First-principles data

When Mo substituting for Bi (site 2 of 3) in Bi3Te2Se (P-3m1) (1 in 18) is calculated with DFT-HSE06, the calculated energy of the lowest unoccupied state relative to the highest occupied state is 0.000 eV, the net spin magnetic moment per cell is 3 Bohr magnetons and the largest single-site spin moment (m_max) is 2.455 Bohr magnetons.
When N-site O (site 2 of 3) in Ga6Al2N3As5 (P1, no. 1) (substituted fraction x = 1/6) is calculated with TM, the calculated energy of the lowest unoccupied state relative to the highest occupied state is 0.000 eV.
We ran DFT-HSE06 on neutral Cl on the S site in K2SCl6 (Fm-3m, no. 225) (36-atom host supercell) and found that its calculated energy of the lowest unoccupied state relative to the highest occupied state is 0.690 eV, its net spin magnetic moment per cell is 1 Bohr magnetons and its largest single-site spin moment (m_max) is 0.313 Bohr magnetons.
We ran DFT-HSE06 on Li substituting for Cu in a sheet of CuGeO3 (1 in 6) and found that its calculated energy of the lowest unoccupied state relative to the highest occupied state is 0.858 eV, its net spin magnetic moment per cell is 4 Bohr magnetons and its largest single-site spin moment (m_max) is 0.760 Bohr magnetons.
We ran DFT-HSE06 on Ni substituting for Sn in chalcopyrite ZnSnAs2 (I-42d) (1 in 8) and found that its calculated energy of the lowest unoccupied state relative to the highest occupied state is 0.000 eV.
We ran DFT-PBEsol on In-site Ir in wurtzite InSb (P63mc, no. 186) (with 12.5% iridium) and found that its calculated energy of the lowest unoccupied state relative to the highest occupied state is 0.000 eV.
We ran DFT-HSE06 on Si-site Sb (4-fold site) in Si5C3 (I-42m, no. 121) (with 10% antimony) and found that its calculated energy of the lowest unoccupied state relative to the highest occupied state is 0.000 eV.
We ran DFT-HSE06 on Sc2VAlO6 (R3, no. 146) and found that its calculated energy of the lowest unoccupied state relative to the highest occupied state is 3.040 eV and its largest single-site spin moment (m_max) is 1.624 Bohr magnetons.
We ran DFT (LDA) on Si8Ge3Sn5 (P1, no. 1) and found that its calculated energy of the lowest unoccupied state relative to the highest occupied state is 0.016 eV.
We ran AM05 on CaMn2As2 (P-3m1, no. 164) and found that its calculated energy of the lowest unoccupied state relative to the highest occupied state is 0.000 eV.
When In-site Ir in alpha-CuInSe2 (substituted fraction x = 1/8) is calculated with TM, the calculated energy of the lowest unoccupied state relative to the highest occupied state is 0.000 eV.
We ran vdW-DF-cx on GeBiTe3 (P-31m, no. 162) and found that its calculated energy of the lowest unoccupied state relative to the highest occupied state is 0.136 eV.
When In7GaAs8 (P2, no. 3) is calculated with MS0, the calculated energy of the lowest unoccupied state relative to the highest occupied state is 0.000 eV.
When a neutral N vacancy in Hf2TiInN (P4/mmm) (30-atom cell) is calculated with DFT-HSE06 (remark: doubtful: the moment doesn't fit the electron count, so bands are partly filled on this k-mesh), the calculated energy of the lowest unoccupied state relative to the highest occupied state is 0.000 eV, the net spin magnetic moment per cell is 1.5 Bohr magnetons and the largest single-site spin moment (m_max) is 0.651 Bohr magnetons.
We ran DFT-PBEsol on P-site N (site 4 of 4) in In3Al3P4As2 (P3m1, no. 156) (substituted fraction x = 1/12) and found that its calculated energy of the lowest unoccupied state relative to the highest occupied state is 0.147 eV.
We ran DFT-HSE06 on P-site Te in chalcopyrite-type CuPN2 (substituted fraction x = 1/8) and found that its calculated energy of the lowest unoccupied state relative to the highest occupied state is 1.011 eV, its net spin magnetic moment per cell is 1 Bohr magnetons and its largest single-site spin moment (m_max) is 0.158 Bohr magnetons.
When Sn5Ge4Si7 (Pm, no. 6) is calculated with DFT-HSE06, the calculated energy of the lowest unoccupied state relative to the highest occupied state is 0.076 eV.
When a neutral missing P atom (site 1 of 2) in In6P2AsSb3 (Pmm2, no. 25) (24-atom host supercell) is calculated with DFT-HSE06, the calculated energy of the lowest unoccupied state relative to the highest occupied state is 0.000 eV.
We ran HISS on Ni substituting for W in scheelite-type BaWO4 (I41/a) (1 in 8) and found that its calculated energy of the lowest unoccupied state relative to the highest occupied state is 2.925 eV, its net spin magnetic moment per cell is 4 Bohr magnetons and its largest single-site spin moment (m_max) is 0.718 Bohr magnetons.
When Ge substituting for Sb (site 2 of 3) in Ga6P2AsSb3 (P3m1) (1 in 9) is calculated with vdW-DF, the calculated energy of the lowest unoccupied state relative to the highest occupied state is 0.000 eV.
We ran DFT-HSE06 on Bi substituting for Sn in SnSb4Se7 (P-3m1) (1 in 4) and found that its calculated energy of the lowest unoccupied state relative to the highest occupied state is 0.000 eV.
When neutral Tl on the Co site in TlCoCl3 (P63/mmc, no. 194) (30-atom host supercell) is calculated with HISS, the calculated energy of the lowest unoccupied state relative to the highest occupied state is 0.451 eV, the net spin magnetic moment per cell is 14 Bohr magnetons and the largest single-site spin moment (m_max) is 2.722 Bohr magnetons.
When Si substituting for As (site 2 of 2) in Ga5N2PAs2 (R3m) (1 in 8) is calculated with DFT-PBEsol, the calculated energy of the lowest unoccupied state relative to the highest occupied state is 0.000 eV.
When BaInSb (Pnma, no. 62) is calculated with DFT-HSE06, the calculated energy of the lowest unoccupied state relative to the highest occupied state is 0.000 eV.
When Sn substituting for V (site 1 of 2) in MgV2ZrO6 (R3) (1 in 8) is calculated with HISS, the calculated energy of the lowest unoccupied state relative to the highest occupied state is 2.602 eV, the net spin magnetic moment per cell is 15 Bohr magnetons and the largest single-site spin moment (m_max) is 2.347 Bohr magnetons.
We ran DFT-PBEsol on CoPS (Pmn21, no. 31) and found that its calculated energy of the lowest unoccupied state relative to the highest occupied state is 0.100 eV.
We ran GW (G₀W₀@r²SCAN) on S-site Sn in SO3 (P21/c, no. 14) (substituted fraction x = 1/8) and found that its calculated energy of the lowest unoccupied state relative to the highest occupied state is 3.974 eV.
When Cu-site Pd in a sheet of Cu2SnCl6 (substituted fraction x = 1/8) is calculated with HSE12s, the calculated energy of the lowest unoccupied state relative to the highest occupied state is 2.118 eV, the net spin magnetic moment per cell is 1 Bohr magnetons and the largest single-site spin moment (m_max) is 0.872 Bohr magnetons.
When a neutral In-on-As antisite (site 4 of 5) in In6As5Sb (C2) (36-atom cell) is calculated with HISS (remark: doubtful: the moment doesn't fit the electron count, so bands are partly filled on this k-mesh), the calculated energy of the lowest unoccupied state relative to the highest occupied state is 0.000 eV, the net spin magnetic moment per cell is 1 Bohr magnetons and the largest single-site spin moment (m_max) is 0.137 Bohr magnetons.
We ran DFT-r2SCAN on neutral Te on the Sn site (site 1 of 2) in PbSn3Te4 (Cmmm, no. 65) (32-atom host supercell) and found that its calculated energy of the lowest unoccupied state relative to the highest occupied state is 0.000 eV.
We ran WC on Ga7As2Sb5 (Cm, no. 8) and found that its calculated energy of the lowest unoccupied state relative to the highest occupied state is 0.000 eV.
When Se-site P in Sn2PtSe6 (P-31m, no. 162) (substituted fraction x = 1/18) is calculated with B3LYP, the calculated energy of the lowest unoccupied state relative to the highest occupied state is 0.982 eV, the net spin magnetic moment per cell is 1 Bohr magnetons and the largest single-site spin moment (m_max) is 0.271 Bohr magnetons.